Calculated properties

At the ωB97M-V//ωB97X-D3(BJ) level, the gas-phase dissociative ionization e⁻ + GeMe3(vinyl) → GeMe2(vinyl)⁺ + CH3 + 2 e⁻ (remark: not checked against measurements) shows a 0 K thermochemical limit for the reaction of 9.56 eV. At the r²SCAN-D4//ωB97X-D3(BJ) level, the gas-phase dissociative ionization e⁻ + AlMe(SH) → AlMe⁺ + SH + 2 e⁻ (remark: not checked against measurements) shows a 0 K thermochemical limit for the reaction of 10.41 eV. At the PBE0-D3(BJ)//ωB97X-D3(BJ) level, the gas-phase dissociative electron attachment e⁻ + MoOCl(NEt2) → MoO(NEt2)⁻ + Cl (remark: not checked against measurements; a ground state's spin is unsure) shows a 0 K thermochemical limit for the reaction of 3.82 eV. According to CCSD(T)//ωB97X-D3(BJ), the gas-phase ion-pair formation e⁻ + Me2C=CH2 → CH3C(CH2)2⁺ + H⁻ + e⁻ (parent molecule: isobutene) (remark: not checked against measurements) has a 0 K thermochemical limit for the reaction of 10.92 eV. According to CCSD(T)//ωB97X-D3(BJ), the gas-phase dissociative ionization e⁻ + AlH3(py) → AlH2(py)⁺ + H + 2 e⁻ (py: pyridine) (remark: not checked against measurements) has a 0 K thermochemical limit for the reaction of 8.65 eV. According to r²SCAN-D4//ωB97X-D3(BJ), the gas-phase dissociative ionization e⁻ + HfCp2F → HfCp2 + F⁺ + 2 e⁻ (remark: not checked against measurements; a ground state's spin is unsure) has a 0 K thermochemical limit for the reaction of 24.36 eV. At the B2GP-PLYP-D3(BJ)//ωB97X-D3(BJ) level, the gas-phase dissociative electron attachment e⁻ + C6F14 → CF3CF2CF2CF2CF2CF2⁻ + F (parent molecule: perfluorohexane) (remark: not checked against measurements) shows a 0 K thermochemical limit for the reaction of 3.13 eV. At the r²SCAN-D4//ωB97X-D3(BJ) level, the gas-phase electron-impact dissociative ionization SnH<sub>2</sub>F + e⁻ → F⁺ + SnH<sub>2</sub> + 2e⁻ (remark: not checked against measurements) shows a 0 K thermochemical limit for the reaction of 21.59 eV. At the CCSD(T)//ωB97X-D3(BJ) level, the gas-phase dissociative ionization e⁻ + Ag(OH) → Ag⁺ + OH + 2 e⁻ (remark: not checked against measurements) shows a 0 K thermochemical limit for the reaction of 9.94 eV. At the ωB97M-V//ωB97X-D3(BJ) level, the gas-phase dissociative electron attachment e⁻ + TiCp(OMe) → TiCp⁻ + OCH3 (remark: not checked against measurements; a ground state's spin is unsure) shows a 0 K thermochemical limit for the reaction of 4.45 eV. At the PBE0-D3(BJ)//ωB97X-D3(BJ) level, the gas-phase ion-pair formation e⁻ + HfCp → Hf⁺ + Cp⁻ + e⁻ (remark: not checked against measurements; an atom's spin-orbit lowering may be too small) shows a 0 K thermochemical limit for the reaction of 9.11 eV. According to B2GP-PLYP-D3(BJ)//ωB97X-D3(BJ), the fragmentation of gaseous Rh(PF<sub>3</sub>)<sub>3</sub> into Rh(PF<sub>3</sub>)<sub>2</sub> and PF<sub>3</sub>⁻ upon electron capture (remark: not checked against measurements) has a 0 K thermochemical limit for the reaction of 1.79 eV.